Computed values

We ran HSE06+BSE on BGa3N4 in P-43m and found that its refractive index at λ = 589 nm from the Bethe–Salpeter equation is 2.422.
When Al3GaO6 in Pc (uniaxial [010] strain of -2%) is calculated with HSE06+BSE, the refractive index at λ = 589 nm from the Bethe–Salpeter equation is 1.915.
When LaLu3O6 in R3 (in the unit cell of LaY3O6) is calculated with HSE06+BSE, the refractive index at λ = 589 nm from the Bethe–Salpeter equation is 2.087.
We ran HSE06+BSE on F2KMg2NaO10Si4 in C2/m (uniaxial [100] strain of -4.5%) and found that its refractive index at λ = 589 nm from the Bethe–Salpeter equation is 1.607.
We ran HSE06+BSE on MgO6Sc2Sn in R3 (pressure: 8 GPa) and found that its refractive index at λ = 589 nm from the Bethe–Salpeter equation is 2.095.
We ran HSE06+BSE on GaLiMgO3 in Imm2 and found that its refractive index at λ = 589 nm from the Bethe–Salpeter equation is 1.907.
We ran G0W0+BSE on B2GeMgN4 in I-42m (uniaxial [100] strain of +2.4%) and found that its refractive index at λ = 589 nm from the Bethe–Salpeter equation is 2.283.
When O6PbTa2 in P4/mmm (+2.25% strain along the [001] axis, no transverse cell relaxation) is calculated with HSE06+BSE, the refractive index at λ = 589 nm from the Bethe–Salpeter equation is 2.515.
We ran HSE06+BSE on B2CaO6Sr2 in C2/m and found that its refractive index at λ = 589 nm from the Bethe–Salpeter equation is 1.857.
When HfO4Zr in Pmmn (2/2 SL) is calculated with HSE06+BSE, the refractive index at λ = 589 nm from the Bethe–Salpeter equation is 2.302.
When CaCdSe2 in R-3m (in the unit cell of CaMgSe2) is calculated with HSE06+BSE, the refractive index at λ = 589 nm from the Bethe–Salpeter equation is 2.951.
When GaAlN2 in P4/nmm (+4.5% shear strain between [110] and [001]) is calculated with HSE06+BSE, the refractive index at λ = 589 nm from the Bethe–Salpeter equation is 2.487.